According to r²SCAN+rVV10, Au1 Bi2 (space group #139) has a net magnetic moment μ of 0.00 μ_B/atom.
At the r²SCAN level, Na1 Ni2 S2 (space group #164) shows a calculated density of 4.36 g/cm3, an energy relative to competing phases of 34 meV atom⁻¹, a cohesive energy of the solid of 3.92 eV/atom and a total DOS at the Fermi energy of 0.65 per eV per atom.
At the r²SCAN level, Ca23 Hf4 O32 Ta1 (space group #65) shows a formation energy of -3.27 eV/atom.
According to r²SCAN, LiMg3Rh2 (space group P-3m1) has a formation energy of -0.40 eV/atom.
According to the study of adsorption in BEEF-vdW (on RPBE's structures), a (10-10)-oriented B5 Cu3 Pt9 surface (space group #189) (slab: large) has a BEEF-vdW ensemble uncertainty in the H adsorption energy of 0.10 eV, a BEEF-vdW ensemble uncertainty in the S adsorption energy of 0.23 eV and a Bayesian error estimate (BEEF-vdW) for the difference in hydrogen and sulfur adsorption energies of 0.17 eV.
According to r²SCAN, a (110)-oriented Co1 Cr1 Pt2 surface (space group #123) has an E_surf of 2.27 J/m^2.
At the r²SCAN+rVV10 level, a (311)-oriented Fe1 Ru2 Sn1 surface (space group #225) shows an E_surf of 2.70 J/m^2.
According to r²SCAN, Ag1 Pd9 Ta2 (space group #139) has a shear modulus G of 77 GPa and a Young's modulus of elasticity of 205 GPa.